Lu substituting for Sc (next to 1 In, 12 Ni and 3 Sc) in Sc3Ni8In (P3m1) (16.7% Lu) was studied in PBEsol, where its electronic DOS in a window of about ±0.4 eV centered on the Fermi energy equals 0.838 states/eV per atom.
The (0 0 1) face of YCu4 (I4/mmm) (8.9 Å slab) was studied in PBEsol, where its surface energy equals 1.31 J/m².
The Sn_{S}^0 defect (next to 2 Mo and 1 W) in a sheet of SnWMoS6 (27-atom supercell) was studied in r2SCAN, where its calculated energy gap between occupied and unoccupied states equals 0.000 eV.
The (11-20) surface of ZnGeN2 (R3m) (8.0 Å film) was studied in PBEsol, where its electron affinity equals 5.13 eV.
The B_{i}^0 defect in Sr3Zn8Ga3 (C2/m) (28-atom supercell) was studied in r2SCAN+SOC, where its electronic DOS in a window of about ±0.4 eV centered on the Fermi energy equals 0.376 states/eV per atom.
Within HSE06, the Zn_{In} defect (site 1 of 2) in In2Ga3Al3P8 (Pm) (1 in every 4 substituted) is found to have a ΔE_sub of 0.88 eV.
InSb2Se (R3m) was studied in r2SCAN+D3(BJ), where its unit-cell parameter a equals 4.098 Å, its unit-cell parameter c equals 23.62 Å, its D_calc equals 6.341 g cm⁻³, its average nearest-neighbor distance equals 2.797 Å and its average interlayer distance d equals 7.875 Å.
Within r2SCAN, the (1 0 0) face of Pb3Sn2SSe4 (I4/mmm) (4.2 Å slab) is found to have an electron affinity of 3.30 eV.
The v_{Al}^0 defect in Sc4Cu2GaAl (R-3m) (32-atom cell, chemical potentials of the pure elements) was studied in PET-OMat-S (machine-learned potential), where its defect formation energy equals 1.77 eV.
Pt3TeSe3S2 (Cm) was studied in TM (remark: doubtful: it includes the strain energy of another functional's geometry), where its E_mix (ref. Pt3TeS5 and Pt3TeSe5, both Cm) equals 6.708 meV per atom.
Within r2SCAN, SnGe2C3Si2 (P1) (remark: doubtful) is found to have an E_mix (ref. SnGe5Si2 and SnC5Si2, both I-4) of 56.29 meV per atom.
La4Hf2TiO12 (R-3) was studied in r2SCAN (remark: doubtful), where its CBM effective mass equals 2.95 mₑ.
Within HSE12s, the (0 1 0) face of BiInSe3 (Pnma) (8.2 Å slab) (remark: doubtful: the step to a band edge, which was taken from another method's bands, may not hold here) is found to have an electron affinity of 4.22 eV.
Within PET-OMat-S (machine-learned potential), Zr4Co4AlGa (C2/m) is found to have a volume of 16.0 Å3/atom.
ScHf2Zr3N6 (C2/m) was studied in PET-OMAD-S (machine-learned potential), where its lowest zone-center optical phonon frequency (negative if imaginary) equals 124.1 1/cm.
Within rev-vdW-DF2, the (1 0 0) face of Rh3GeBi2 (Cmc21) (5.8 Å slab) is found to have a work function Φ of 4.29 eV.
Within r2SCAN, the Br_{B} defect (site 1 of 2) in rhombohedral molybdenum diboride (1 in every 16 substituted) is found to have a unit-cell parameter a of 3.085 Å, a unit-cell parameter c of 21.14 Å, an avg. dopant–NN distance (3 neighbors) of 2.335 Å and a relative change in mean atomic volume of 6.184 %.
The Co_{Fe} defect (next to 4 Fe, 3 Ni and 5 Pt) in Fe5Pt4Ni4 (P-1) (1 in every 10 substituted) was studied in PBEsol, where its ΔE_sub equals 0.11 eV.
Within HISS+SOC, ScPb2BiO6 (P21/c) is found to have a calculated minimum direct energy gap of 3.300 eV.
NbNi3 (P63/mmc) was studied in HSE06, where its Θ_D (elastic) equals 480.7 K.
BaAu3Si (P21/m) was studied in rev-vdW-DF2, where its electronic DOS in a window of about ±0.4 eV centered on the Fermi energy equals 0.368 states/eV per atom.
Within HSE06, vanadium substituting for chromium in CrPd3Au2 (P2/m) (1 in every 4 substituted) (remark: doubtful: it includes the strain energy of another functional's geometry) is found to have a ΔE_sub of -0.79 eV.
Within PBEsol, Sr2PtI (P21/m) (remark: without LO-TO splitting) is found to have a highest Γ-point phonon frequency of 148 1/cm.
Within PBEsol, the (1 1 0) face of pyrite-type lead dioxide (5.7 Å slab) is found to have an ionization potential (IP) of 6.58 eV.